surface reaction N2O* → N2* + O* over Ir(111) at a Me-amd coverage of 2.5 per nm², 1.61 nm² cell, Me-amd: N,N'-dimethylacetamidinate by optB88-vdW//rev-vdW-DF2 (remark: the same calculation in rev-vdW-DF2 missed its lab check on clean surfaces' barriers) → activation barrier from the adsorbed reactant 0.02 eV, reverse activation barrier from the separately adsorbed products 1.91 eV, energy of the transition state relative to the gas-phase reactant -1.11 eV